First-principles data

Within DFT (r2SCAN), orthorhombic TiFe2Co2Au (space group No. 44) (-1% equibiaxial strain in (001)) (remark: doubtful) is found to have a longest Fe bond length in the first coordination shell of 2.398 Å and a strain component in the direction normal to (001) of 0.902 %. monoclinic MgFe2O3 (space group No. 12) (under 3 GPa) was studied in DFT (r2SCAN) (remark: not the ground state), where its longest Fe bond length in the first coordination shell equals 2.147 Å and its ΔV/V0 equals -1.677 %. monoclinic Co2Fe3 (space group No. 12) (+1.2% equibiaxial strain in (001)) was studied in DFT (r2SCAN), where its longest Fe bond length in the first coordination shell equals 2.506 Å and its strain component in the direction normal to (001) equals -0.635 %. orthorhombic iron monoaluminide (space group No. 74) (+1% equibiaxial strain in (001)) was studied in DFT (r2SCAN), where its longest Fe bond length in the first coordination shell equals 3.165 Å and its strain component in the direction normal to (001) equals -0.571 %.